{"compound": "Nb2Mn3Ge", "space_group": "R-3m", "method": "PBEsol+SOC", "density of electronic states g(E) within roughly 0.2 eV on either side of the Fermi level [states/eV per atom]": 0.976, "highest spin moment of any atom [μB]": 1.251, "maximum magnitude of the site-projected orbital moment [μB]": 0.003}
{"compound": "trigonal BaInO6I", "space_group": "P312", "method": "B3LYP", "stiffness matrix element C33 [GPa]": 92.49, "stiffness matrix element C44 [GPa]": 30.32, "ν_VRH": 0.307, "aggregate compressional wave velocity V_P [km s⁻¹]": 4.913, "speed of sound (shear waves, polycrystal) [km s⁻¹]": 2.591, "Debye temperature (elastic) [K]": 338.0}